We ran r²SCAN+rVV10//rev-vdW-DF2 on the reaction Rh(hfac)(CO)2* → Rh(CF3C(O)CC(CF3)O)(CO)2* + H* on Rh(211) (hfac: hexafluoroacetylacetonate) (remark: this method puts whole depositions too far uphill; the slab's lower magnetic state isn't used) and found that its reaction energy for separately adsorbed reactants and products is -0.10 eV.
We ran optB88-vdW//rev-vdW-DF2 on the loss of one H atom from adsorbed CHNHC to the Ir(111) surface, leaving CHNC* and H* (remark: not checked against measurements) and found that its reaction energy for separately adsorbed reactants and products is 0.23 eV.